Computed values

According to DFT (r2SCAN), Y<sub>2</sub>Ni<sub>2</sub>Pd (space group Immm) has a CIELAB lightness L* of 79, a redness (a*) of 0.00, a b* (CIELAB color) of 1 and a C* (CIELAB color) of 1. According to DFT (r2SCAN), CsPdHg3 (space group Pm-3m) has a CIELAB lightness L* of 67, a redness (a*) of 9, a b* (CIELAB color) of -10 and a C* (CIELAB color) of 13. At the DFT (r2SCAN) level, BaRhSn2 (space group Cmcm) shows a CIELAB lightness L* of 68, a redness (a*) of 0.00, a b* (CIELAB color) of -3 and a C* (CIELAB color) of 4. At the DFT (r2SCAN) level, Ca2Cu3GaAl4 (space group P-4m2) shows a CIELAB lightness L* of 81, a redness (a*) of -1, a b* (CIELAB color) of 7 and a C* (CIELAB color) of 7. At the DFT (r2SCAN) level, Fe<sub>2</sub>NiGa (space group I4/mmm) shows a CIELAB lightness L* of 80, a redness (a*) of 1, a b* (CIELAB color) of 6 and a C* (CIELAB color) of 6. According to DFT (r2SCAN), Sc<sub>2</sub>Pt<sub>2</sub>Al (space group C2/c) has a CIELAB lightness L* of 75, a redness (a*) of 3, a b* (CIELAB color) of 6 and a C* (CIELAB color) of 7. At the DFT (r2SCAN) level, Y<sub>2</sub>Pt<sub>2</sub>Ga<sub>3</sub> (space group C2/m) shows a CIELAB lightness L* of 77, a redness (a*) of 4, a b* (CIELAB color) of 4 and a C* (CIELAB color) of 5. According to DFT (r2SCAN), Cu<sub>2</sub>AuSnSe<sub>4</sub> (space group I-42m) has a CIELAB lightness L* of 54, a redness (a*) of 4, a b* (CIELAB color) of -4 and a C* (CIELAB color) of 6. At the r2SCAN+rVV10 level, La₄SiPTe₂ (space group P2/m, No. 10) shows a CIELAB lightness L* of 61, a redness (a*) of -3, a b* (CIELAB color) of -6 and a C* (CIELAB color) of 6. At the DFT (r2SCAN) level, TiMo<sub>2</sub>GaC<sub>2</sub> (space group P6<sub>3</sub>/mmc) shows a CIELAB lightness L* of 75, a redness (a*) of 3, a b* (CIELAB color) of -2 and a C* (CIELAB color) of 3. According to DFT (r2SCAN), Mn2Si (space group I4/mmm) has a CIELAB lightness L* of 77, a redness (a*) of 3, a b* (CIELAB color) of -2 and a C* (CIELAB color) of 4. At the DFT (r2SCAN) level, Ag<sub>6</sub>Au<sub>2</sub>Zn (space group C2/m) shows a CIELAB lightness L* of 93, a redness (a*) of 1, a b* (CIELAB color) of 10 and a C* (CIELAB color) of 10. At the r2SCAN+rVV10 level, Ba<sub>3</sub>Pt<sub>2</sub>Sb<sub>3</sub> (space group Cmcm) shows a CIELAB lightness L* of 71, a redness (a*) of 0.00, a b* (CIELAB color) of 7 and a C* (CIELAB color) of 7. According to DFT (r2SCAN), ScCuZn3 (space group P21/m) has a CIELAB lightness L* of 79, a redness (a*) of 3, a b* (CIELAB color) of 8 and a C* (CIELAB color) of 9. According to DFT (r2SCAN), YbPd<sub>2</sub>Sn (space group Fm-3m) has a CIELAB lightness L* of 82, a redness (a*) of -3, a b* (CIELAB color) of 25 and a C* (CIELAB color) of 25. According to DFT (r2SCAN), Ca2PdH6 (space group I4/mmm) has a CIELAB lightness L* of 83, a redness (a*) of -10, a b* (CIELAB color) of 30 and a C* (CIELAB color) of 31. According to DFT (r2SCAN), YCu<sub>2</sub>Al<sub>2</sub> (space group I4/mmm) has a CIELAB lightness L* of 75, a redness (a*) of 2, a b* (CIELAB color) of -1 and a C* (CIELAB color) of 2. According to DFT (r2SCAN), ThSc<sub>2</sub> (space group R-3m) has a CIELAB lightness L* of 86, a redness (a*) of -4, a b* (CIELAB color) of 0.00 and a C* (CIELAB color) of 4. According to DFT (r2SCAN), D024 TiPd<sub>3</sub> has a CIELAB lightness L* of 85, a redness (a*) of 1, a b* (CIELAB color) of 2 and a C* (CIELAB color) of 3. At the DFT (r2SCAN) level, Zr<sub>6</sub>C<sub>2</sub>ON<sub>3</sub> (space group C2/m) shows a CIELAB lightness L* of 88, a redness (a*) of -7, a b* (CIELAB color) of 36 and a C* (CIELAB color) of 37. According to DFT (r2SCAN), Hf<sub>4</sub>CNS<sub>2</sub> (space group P-3m1) has a CIELAB lightness L* of 78, a redness (a*) of 0.00, a b* (CIELAB color) of 6 and a C* (CIELAB color) of 6. According to DFT (r2SCAN), ScRhAgAu (space group Pmmm) has a CIELAB lightness L* of 83, a redness (a*) of -1, a b* (CIELAB color) of 1 and a C* (CIELAB color) of 1. At the DFT (r2SCAN) level, YMg<sub>16</sub>Al<sub>12</sub> (space group I-43m) shows a CIELAB lightness L* of 92, a redness (a*) of 0.00, a b* (CIELAB color) of 0.00 and a C* (CIELAB color) of 0.00. At the DFT (r2SCAN) level, Mg<sub>4</sub>SnBi (space group C2/c) shows a CIELAB lightness L* of 81, a redness (a*) of -4, a b* (CIELAB color) of -2 and a C* (CIELAB color) of 5.